First-principles data

C3H20Cl2N2O5Pt (space group P-1) (at 1 GPa) was studied in GW (G0W0@r2SCAN), where its calculated smallest direct gap equals 4.704 eV.
Within HSE06 hybrid DFT, Sr2RuAuZn6 (space group C2/m) (remark: doubtful) is found to have a formation energy of -0.23 eV per atom.